First-principles data

compound & symmetry & method & volume [Å³/atom] \\
\hline
Ti3Fe8Al & R3m & r2SCAN & 13.1 \\
trigonal U$_2$CeO$_6$ & P$\bar{3}$m1, no. 164 & r2SCAN+U & 13.6 \\
triclinic Np$_2$TlBr$_8$ & P$\bar{1}$, no. 2 & r2SCAN+U & 31.1 \\
trigonal RhPdMnO$_6$ & P$\bar{3}$1c, no. 163 & r2SCAN & 9.8 \\
monoclinic Ba$_6$PSe$_2$Cl$_3$ & C2/m, no. 12 & r2SCAN+rVV10 & 33.7 \\
orthorhombic NiYGe & Pnma, no. 62 & r2SCAN & 17.6 \\
trigonal Os$_2$NaK$_3$O$_8$ & P$\bar{3}$m1, no. 164 & r2SCAN & 16.8 \\
orthorhombic La$_5$SbSe$_4$ & Immm, no. 71 & r2SCAN+rVV10 & 29.4 \\
tetragonal La$_5$GeBi$_4$ & I4/m, no. 87 & r2SCAN+rVV10 & 35.1 \\
tetragonal SnYCa$_2$N & P4/mmm, no. 123 & r2SCAN & 22.6 \\
orthorhombic NiCoLa & Imma, no. 74 & r2SCAN & 19.5 \\
monoclinic MgFeW2N4 & P2_1/m & r2SCAN & 9.9 \\